{"formula": "MnVO4 (manganese vanadium oxide)", "sg": "P-421m, No. 113", "xc": "DFT (r2SCAN)", "formation energy [eV atom⁻¹]": -2.33}
{"formula": "TlAlTe2", "sg": "I-4m2", "xc": "DFT-PBE", "formation energy [eV atom⁻¹]": -0.39}
{"formula": "Pb2TiMoO7", "sg": "Ima2", "xc": "DFT (r2SCAN)", "formation energy [eV atom⁻¹]": -2.11}
{"formula": "Cs2LiTlF6", "sg": "Fm-3m", "xc": "DFT (r2SCAN)", "formation energy [eV atom⁻¹]": -2.68}
{"formula": "CsClO4", "sg": "Cmcm, No. 63", "xc": "DFT (r2SCAN)", "formation energy [eV atom⁻¹]": -0.75, "lab value": "CsClO4 (orthorhombic, Pnma): formation enthalpy = -434.6 kJ/mol (298 K)"}
{"formula": "K2Fe2GeAs4", "sg": "P42/mcm, No. 132", "xc": "DFT (r2SCAN)", "formation energy [eV atom⁻¹]": -0.25}
{"formula": "cubic BiMn7O12", "xc": "DFT (r2SCAN)", "formation energy [eV atom⁻¹]": -1.96}
{"formula": "intermetallic Hf3Ta2Ir3", "sg": "Cmcm, No. 63", "xc": "DFT (r2SCAN)", "formation energy [eV atom⁻¹]": -0.67}